With r2SCAN+rVV10, we obtain for Rb9Mn2Sb2Cl7 (#139) an average volume per atom of 34.4 A^3/atom.
Calculations on Ni2PdBr6 (P-3m1) with r2SCAN+rVV10 yield a total magnetic moment per atom of 0.00 Bohr magnetons per atom.
Calculations on YH2Br (#166) with r2SCAN+rVV10 yield a total magnetic moment per atom of 0.00 Bohr magnetons per atom.
Calculations on MgTe (#216) with PBE yield a total magnetic moment per atom of 0.00 Bohr magnetons per atom.